First-principles data

According to ωB97M-V//PBE0-D3(BJ), the gas-phase reaction Ti(MeCp)(NMe2)3 → Ti(MeCp)(NMe2)2 + NMe2 (remark: not checked against measurements; unsure, as CCSD(T) disagrees) has an enthalpy of bond dissociation at 298 K of 256.3 kJ mol⁻¹, a ΔG (298 K, 1 bar) of 196 kJ mol⁻¹, a ΔG (500 K, 1 bar) of 155 kJ mol⁻¹ and a ΔG (700 K, 1 bar) of 115 kJ mol⁻¹.
According to ωB97M-V/SMD//B3LYP-D4, Si–O scission (cluster: Si(CH₃)(OH)₂-OH, model for: low-k OSG, etchant: H₃PO₄, solvent: water) (3 additional explicit water molecules, 1 M etchant, associative mechanism) (remark: this method missed its lab check) has a largest free energy barrier at 25 °C measured from the reactants or any preceding minimum of 75.0 kJ mol⁻¹, a log10 of the per-bond transition state theory rate in s⁻¹ at 25 °C in 1 M etchant of -0.3 and a base-10 logarithm of the second-order rate constant per bond in L/(mol·s) from the Eyring equation at 25 °C and infinite dilution of -0.3.
At the vdW-DF2 level, imidazole adsorbed on bare Ru(0001) (non-dissociative adsorption, θ = 0.99 nm⁻²) (remark: the same calculation in r2SCAN+rVV10 missed its lab check) shows an E_slab+ads − E_slab − E_ads,free of -1.08 eV.
According to ωB97X-D3(BJ), the product complex of the gas-phase silylation Co(CH2CHCH2)(CO)3 + Si2H6 → Co(SiH3)(CO)3 + SiH3CH2CHCH2 (singlet) has a ΔS(298 K, 1 bar) relative to separated reactants of -172.5 J/(mol K), a length of the extra carbon-silicon bond connecting the two reaction partners of 2.62 Å, a Mayer bond index of the additional C–Si bond joining the two reactants of 0.13 and an overall charge on the first reactant's atoms by Hirshfeld (stockholder) partitioning of -0.02 e.